Task: estimate the r²SCAN result for triclinic Zr₁₅ReO₃₂ in P1, No. 1.
Answer: incompressibility 227 GPa

Q: What does r²SCAN give for orthorhombic TaRhAl in Pnma, No. 62?
A: The incompressibility is 178 GPa.

Q: What does r²SCAN give for cubic Hf₃InC in Pm-3m, No. 221?
A: The incompressibility is 152 GPa.

Q: What does r²SCAN give for Hf3CdC2 in P63/mmc?
A: The incompressibility is 148 GPa.

Task: estimate the r2SCAN+D4 result for tetragonal HfTaSe in P4/nmm, No. 129.
Answer: incompressibility 65 GPa

Task: estimate the r2SCAN+rVV10 result for orthorhombic LiScGeO₄ in Pnma, No. 62.
Answer: incompressibility 107 GPa

Q: What does r²SCAN give for tetragonal Pd₈Ga₂Te in P4/mmm, No. 123?
A: The incompressibility is 157 GPa.

Task: estimate the r²SCAN result for rhombohedral YAgO₂ in R-3m, No. 166.
Answer: incompressibility 116 GPa